Calculated properties

r2SCAN+rVV10 run on Ag2PdPt3S8 in No. 10 finished: net magnetization = 0.0 μB per atom
r2SCAN+rVV10 run on Al(SH)S(010) surface in No. 36 finished: γ_surf = 0.1 J/m²
DFT (r2SCAN) run on Cs2NiAs2 in No. 63 finished: ΔHf = -0.5 eV per atom
hybrid DFT (HSE06) run on ordered Ba1.75Sr0.25NbVO6 in No. 121 finished: ΔHf = -3.0 eV per atom